Simulation summary

We ran DFT (PBE) on a Ge<sub>Ga</sub> center in beta-InGaO<sub>3</sub> (site fraction 1/6) and found that its lattice constant a is 13.30 Å, its lattice constant b is 3.274 Å, its lattice constant c is 6.108 Å, its mean distance from the doped site to its 4 nearest neighbours is 1.812 Å and its change in volume per atom is 1.472 %.
We ran PET-OMAD-S+D3(BJ) (machine-learned potential) on an In<sub>Ga</sub> center (site 2 of 2) in gallium aluminum nitride GaAl<sub>2</sub>N<sub>3</sub> (space group P3m1, No. 156) (site fraction 1/8) and found that its substitution energy is 1.9 eV.